reaction Ru(C6H6)(chd)(g) + 12 O2(g) → Ru(s) + 12 CO2(g) + 7 H2(g), chd: 1,3-cyclohexadiene by optB88-vdW//rev-vdW-DF2 (remark: this method missed its lab check, putting depositions too far uphill) => reaction energy (electronic) -48.51 eV, free energy of reaction, ΔGr, at 200 °C and a partial pressure of 1 bar for each gas -52.64 eV, free energy of reaction, ΔGr, at 300 °C and a partial pressure of 1 bar for each gas -53.31 eV, free energy of reaction, ΔGr, at 400 °C and a partial pressure of 1 bar for each gas -54.01 eV
anatase polymorph of TiO₂, (100) film at -3% biaxial strain, space group Imma, the ideal anatase cell's axes by PBEsol (remark: not checked against measurements; its symmetry isn't settled) => lattice parameter a 3.863 Å, cell parameter along the b axis 3.657 Å, cell parameter along the c axis 9.266 Å, V_cell/Z 32.72 Å^3
alpha-TeO2 (space group P41212), W on Te's site by HSE06 => shortest W–O bond length, q = +2 1.71 Å, displacement of W from the lattice site in charge state +2 0.12 Å, shortest W–O bond length, q = 0 1.72 Å, displacement of W from the lattice site in charge state 0 0.16 Å
gaseous ZrCpF2⁺, cation of: (cyclopentadienyl)difluorozirconium by ωB97M-V//ωB97X-D3(BJ) => ground-state 2S + 1 value 1
Cl-terminated (1̄11) surface of monoclinic HfO₂ with 9.2 Cl atoms per nm², reaction Hf(N2H4)2* + 4 Cl* → Hf vacancy + HfCl4(N2H4)2(g) at a top Hf atom (originally bonded to 4 O and 3 Cl), 1.31 nm² slab cell by r²SCAN+rVV10 (remark: not checked against measurements; includes the strain of a crowded layer; may include a rearrangement of the surface) => E_des of the etch product 2.30 eV
surface reaction CH₃NH_ads → CH₃N_ads + H_ads on single-crystal Ir(111) by rev-vdW-DF2 (remark: this method missed its lab check) => activation barrier relative to the adsorbed reactant 0.90 eV
M-phase (P21/c) ZrO₂ (1̄01) film with 8 layers of metal ions and vacuum on both sides, 35 Å² surface cell with 3 O chemisorbed on each side of the slab in a peroxide configuration by one-shot HSE06 on r²SCAN+rVV10 orbitals and geometries (remark: not checked against measurements; the k-mesh can miss a band edge) => VBM depth below the mean vacuum level of the two faces 8.23 eV, electron affinity E_vac − EC (avg. of both sides) 3.70 eV, calculated band gap (counting any surface states) 4.54 eV
the gas-phase ion-pair formation e⁻ + BBrI → BBr⁺ + I⁻ + e⁻ by ωB97M-V//ωB97X-D3(BJ) (remark: not checked against measurements) => 0 K thermochemical limit for the reaction 8.56 eV